Computed values

compound & space group & case & method & remark & work function [eV] \\
\hline
MnCo4Ge6 & I-42m & (001) surface, 4.3 Å film & HSE06 & doubtful & 4.96 \\
ZrTe & P4/nmm & 2D sheet, 2-layer stack & r2SCAN+D3(BJ) & - & 3.63 \\
Ru4Ir4Co & - & (100) film, about 8 Å thick (on the ordered crystal's own axes) & HSE06 & doubtful & 4.33 \\
RhNi2Te6 & P-31m & (10-10) surface, 17.5 Å film & vdW-DF3-opt1 & - & 5.11 \\